First-principles data

At the r2SCAN level, a dilute Al solute in chalcopyrite CuInSe2 in I-42d (remark: it replaces In; with a chemical potential of -1.78 eV for the replaced atom) shows a solution enthalpy referenced to the pure solute element of -2.46 eV.
At the r2SCAN level, the LiSrP(101̄1) surface in P6₃/mmc (terminated by a half layer of Sr over Li, from the bulk band edges) shows an ionization potential (IP) of 2.44 eV.